* Ti$_{2}$SnMoS$_{8}$ in Pmm2, no. 25, using the Ti$_{2}$VMoS$_{8}$ cell parameters: r2SCAN+rVV10 mean distance to the nearest neighbour 2.418 Å, mean distance from the Sn site to its 6 nearest neighbours 2.527 Å